{"formula": "MnMo2O7", "sg": "R-3", "xc": "PBE+U", "volume [Å³ per atom]": 22.0}